- ZnPt6La2 in P-3m1, no. 164, (0001) surface, 18.2 Å thick: DFT-r2SCAN surface energy 0.87 J/m2
- GaTi3 in Pmmn, no. 59, (100) surface, 4.6 Å thick: HISS theoretical band gap 0.00 eV
- Sn2GeSi in Pm, no. 6, Sb_Sn (site 4 of 6), 1 of 12 replaced: DFT-HSE06 (remark: doubtful: it includes the strain energy of another functional's geometry) substitution energy 0.63 eV
- PbCd2GeP4 in I-4, no. 82: DFT-r2SCAN bulk modulus 64 GPa
- stannite-type HgCu2SiTe4, Bi_Cu, 1 of 8 replaced: r2SCAN+rVV10 (remark: doubtful: it includes the strain energy of another functional's geometry) substitution energy 2.47 eV
- ScCoGe in P-62m: DFT (LDA) density of states within about 0.2 eV of the Fermi level 0.573 states/eV per atom
- Fe6GeSi in P4/mmm, neutral Si vacancy, 32-atom cell: DFT-PBEsol density of states within about 0.4 eV of the Fermi level 0.829 states/eV per atom, spin polarisation near the Fermi level -39.34 %, net spin moment of the cell 52.51 μB, largest spin moment on one atom 2.317 μB
- CdSrCs2Cl6 in Fm-3m, no. 225, neutral Sr_i, pure-element reservoirs, 30-atom supercell: vdW-DF2 (remark: doubtful: it includes the strain energy of another functional's geometry) defect formation energy 2.22 eV